Q: What does rev-vdW-DF2//r2SCAN+rVV10 give for initially bare amorphous InGaZnO4, after adsorbing 7.7 HF per nm² (1.16 nm² cell) (remark: a rebuilt layer, which a real surface needn't reach; one patch of a glass that a learned potential made)?
A: The E$_{vac}$(modified) − E$_{vac}$(unmodified), each relative to the potential deep in the slab is -0.34 eV.

Q: What does transition-state theory on rev-vdW-DF2//r2SCAN+rVV10 give for bis(2,4-dimethylpentadienyl)ruthenium adsorbed on methylated a-SiO$_{2}$ (SiOCH model) with 2.8 Si-CH$_{3}$ and 1.4 OH per nm² (1.45 nm² periodic slab, gas held at 10 Pa) (remark: not checked against measurements; one patch of a glass that a learned potential made; the slab may have a lower form)?
A: The log10 of the equilibrium site occupancy (fraction of sites) by the intact molecule at 250 °C, neglecting reactions is -7.7.

Task: estimate the PBEsol on HSE06 geometries result for Sc on Si's site in diamond cubic Si (Fd-3m) (charge 0, spin 1/2, about Cs symmetry, nucleus: Si with 4 Si at 2.32 to 2.36 Å, 2.32 Å from the atom with the most spin) (remark: sensitive to the k-mesh; rough, as it's sensitive to the k-mesh; the isotropic part lacks core polarization).
Answer: Fermi-contact hyperfine coupling a for silicon-29 0.73 MHz and b(²⁹Si) (A∥ = a + 2b) -2.29 MHz

Task: estimate the PBEsol result for layered hexagonal phase of GaN containing calcium at 4.17% and niobium at 2.08% of the cation sites, constrained to stay flat (cell and ions relaxed to zero stress, single Ga$_{45}$Ca$_{2}$NbN$_{48}$ SQS cell) (remark: not checked against measurements).
Answer: relative energy with respect to the wurtzite phase 401.1 meV per formula unit